a-Si$_{0.892}$N$_{0.108}$:H (7 at.% H, density 2.191 g/cm³) by r²SCAN+rVV10 (remark: a learned potential made the glass) => Cahill–Pohl κ$_{min}$ at 300 K 1.1 W m-1 K-1, high-temperature amorphous limit of thermal conductivity (Cahill–Pohl) 1.3 W m-1 K-1, P-wave velocity V$_P$ 7.32 km/s, transverse sound velocity 4.40 km/s